3C-SiC [F-43m], O on C's site, charge +1, 1 unpaired electron, no free-carrier scattering by PBEsol (partly with r2SCAN force constants) + T-matrix and Boltzmann transport (remark: the same calculation in r2SCAN missed its lab check on dopants that give free carriers; the defect's scattering is probably a little low; leaves out scattering by the defect's spin or reorientation) → phonon thermal conductivity at 300 K and a defect density of 1 × 10¹⁷ cm⁻³ 481 W/mK, phonon heat conductivity for 1 × 10¹⁸ defects per cubic centimetre at 300 K 470 W/mK, lattice thermal conductivity κl (300 K, 1e19 defects/cm³) 410 W/mK, κph (T = 300 K, N_def = 1 × 10²⁰ cm⁻³) 259 W/mK, kL (300 K, defect conc. 1e21 cm⁻³) 115 W/mK
w-aluminum nitride, W interstitial (W_i), neutral, averaged over directions by PBEsol (partly with r2SCAN force constants) + T-matrix and Boltzmann transport (remark: the same calculation in r2SCAN missed its lab check; rough, as it's largely extrapolated to long waves; from a small supercell, whose images affect the defect strongly) → kL (300 K, defect conc. 1e21 cm⁻³) 19.2 W/mK
bixbyite indium oxide [Ia-3, #206], H interstitial (H_i), charge +1, no free-carrier scattering, 1e20 defects/cm³ by PBEsol (partly with r2SCAN force constants) + T-matrix and Boltzmann transport (remark: the same calculation in r2SCAN missed its lab check on dopants that give free carriers; the defect's scattering is probably a little low) → LTC at 300 K with a 20 nm boundary MFP 3.47 W/mK, LTC at 300 K with a 100 nm boundary MFP 5.77 W/mK, LTC at 300 K with a 1000 nm boundary MFP 9.70 W/mK
ZB gallium arsenide, Nb atom occupying a Ga lattice site (NbGa), neutral, 2 unpaired electrons by HSE06 (partly with r2SCAN force constants) + T-matrix and Boltzmann transport (remark: the same calculation in r2SCAN missed its lab check; leaves out scattering by the defect's spin or reorientation; from a small supercell, whose images affect the defect strongly) → phonon thermal conductivity at 300 K and a defect density of 1 × 10¹⁷ cm⁻³ 46.2 W/mK, phonon heat conductivity for 1 × 10¹⁸ defects per cubic centimetre at 300 K 45.9 W/mK, lattice thermal conductivity κl (300 K, 1e19 defects/cm³) 43.6 W/mK, κph (T = 300 K, N_def = 1 × 10²⁰ cm⁻³) 32.6 W/mK, kL (300 K, defect conc. 1e21 cm⁻³) 15.8 W/mK
alpha-Al2O3 [R-3c], La on Al's site, neutral, La relaxed off the site, averaged over directions by PBEsol (partly with r2SCAN force constants) + T-matrix and Boltzmann transport (remark: the same calculation in r2SCAN missed its lab check; may not be converged in the phonon mesh) → phonon thermal conductivity at 300 K and a defect density of 1 × 10¹⁷ cm⁻³ 36.4 W/mK, phonon heat conductivity for 1 × 10¹⁸ defects per cubic centimetre at 300 K 36.1 W/mK, lattice thermal conductivity κl (300 K, 1e19 defects/cm³) 33.9 W/mK, κph (T = 300 K, N_def = 1 × 10²⁰ cm⁻³) 24.6 W/mK, kL (300 K, defect conc. 1e21 cm⁻³) 10.9 W/mK
zinc-blende GeSi [F-43m, #216], P atom occupying a Ge lattice site (PGe), ordered model, charge +1, no free-carrier scattering, 1e20 defects/cm³ by HSE06 (partly with r2SCAN force constants) + T-matrix and Boltzmann transport (remark: the same calculation in r2SCAN missed its lab check on dopants that give free carriers; the real, disordered material conducts heat much less well) → LTC at 300 K with a 20 nm boundary MFP 8.99 W/mK, LTC at 300 K with a 100 nm boundary MFP 21.5 W/mK, LTC at 300 K with a 1000 nm boundary MFP 49.5 W/mK
wurtzite gallium nitride [P63mc, #186], S atom occupying a N lattice site (SN), charge +1, no free-carrier scattering, 1e20 defects/cm³, averaged over directions by PBEsol (partly with r2SCAN force constants) + T-matrix and Boltzmann transport (remark: the same calculation in r2SCAN missed its lab check on dopants that give free carriers; the defect's scattering is probably a little low) → lattice thermal conductivity κL at 300 K including only the force-constant perturbation of the defect 156 W/mK
m-hafnium oxide, Sn atom occupying a Hf lattice site (SnHf), neutral, averaged over directions by HSE06 (partly with r2SCAN force constants) + T-matrix and Boltzmann transport (remark: the same calculation in r2SCAN missed its lab check; the host's anharmonic force constants fit less well than usual) → phonon thermal conductivity at 300 K and a defect density of 1 × 10¹⁷ cm⁻³ 13.1 W/mK, phonon heat conductivity for 1 × 10¹⁸ defects per cubic centimetre at 300 K 13.0 W/mK, lattice thermal conductivity κl (300 K, 1e19 defects/cm³) 13.0 W/mK, κph (T = 300 K, N_def = 1 × 10²⁰ cm⁻³) 12.2 W/mK, kL (300 K, defect conc. 1e21 cm⁻³) 8.70 W/mK